Computed values

Calculations on ZnAlSbSe (Pmn21) with r2SCAN+rVV10 yield an E_f of -0.5 eV/atom.